DFT results

According to r²SCAN, Si in place of Al at the Σ = 7 (321) symmetric tilt grain boundary (tilt axis [-111]) in CsCl-type NiAl (1 solute atom per 0.92 nm²) (remark: not checked against measurements) has an energy of the solute at its most stable segregation site minus that on a substitutional site in bulk NiAl of -0.53 eV.